{"formula": "Rh-Cu-Al compound Rh4CuAl5", "sg": "P4/mmm, No. 123", "case": "-2.4% isotropic strain within the (001) plane", "xc": "DFT (r2SCAN)", "remark": "doubtful", "average DOS within approximately ±0.2 eV of the Fermi level [states/eV per atom]": 0.236}
{"formula": "Gd2BiO2", "sg": "I4/mmm", "case": "+1.5% shear strain between [100] and [001]", "xc": "DFT (PBEsol)", "average nearest-neighbor distance [angstrom]": 2.495, "shortest Bi nearest-neighbour distance [angstrom]": 3.509, "distance from Bi to its farthest first-shell neighbor [angstrom]": 3.914}
{"formula": "Ru7GeSi6", "sg": "P4/mmm, No. 123", "xc": "vdW-DF2", "average DOS within approximately ±0.4 eV of the Fermi level [states/eV per atom]": 0.178}
{"formula": "Ni3Bi", "sg": "I4/mmm", "xc": "hybrid DFT (HSE06)", "remark": "doubtful: it relaxed to a cell whose proportions differ from the given one's by over 8%", "lowest zone-center optical phonon frequency (negative if imaginary) [1/cm]": 133.3}
{"formula": "RhGa2O6 (rhodium gallium oxide)", "sg": "Pnnm, No. 58", "xc": "PET-OMat-S (machine-learned potential)", "lowest zone-center optical phonon frequency (negative if imaginary) [1/cm]": 79.36}
{"formula": "Sr2CaPBi", "sg": "P4/mmm, No. 123", "case": "external pressure of 6 GPa", "xc": "hybrid DFT (HSE06)", "calculated bandgap [eV]": 0.52}
{"formula": "Sc4S3", "sg": "Cmmm", "xc": "DFT (r2SCAN)", "a [angstrom]": 7.240, "unit-cell parameter b [angstrom]": 10.21, "lattice parameter c [angstrom]": 3.642, "mass per unit volume [g cm⁻³]": 3.404, "average nearest-neighbor distance [angstrom]": 2.553, "shortest Sc nearest-neighbour distance [angstrom]": 2.551}
{"formula": "Ag2CdGeSSe3", "sg": "Aem2, No. 39", "xc": "hybrid DFT (HSE06)", "V/N [A^3/atom]": 25.8}
{"formula": "Y2ZnMnO6 (yttrium zinc manganese oxide)", "sg": "C2/m, No. 12", "case": "FM ordering", "xc": "LDA+U", "magnetization M [μ_B/atom]": 0.30}
{"formula": "Zr2S3 (zirconium sulfide)", "sg": "C2/m, No. 12", "case": "under uniaxial strain of -1.5% in the [100] direction", "xc": "GFN1-xTB (tight binding)", "V/N [A^3/atom]": 21.8}
{"formula": "Ta-Rh compound Ta3Rh5", "sg": "Cmmm, No. 65", "case": "-1.2% isotropic strain within the (010) plane", "xc": "DFT (r2SCAN)", "a [angstrom]": 7.484, "unit-cell parameter b [angstrom]": 8.239, "lattice parameter c [angstrom]": 3.916, "mass per unit volume [g cm⁻³]": 14.54, "average nearest-neighbor distance [angstrom]": 2.656, "shortest Ta nearest-neighbour distance [angstrom]": 2.613}
{"formula": "GeSi6C3", "sg": "R3m, No. 160", "case": "external pressure of 4.5 GPa", "xc": "hybrid DFT (HSE06)", "calculated bandgap [eV]": 0.00}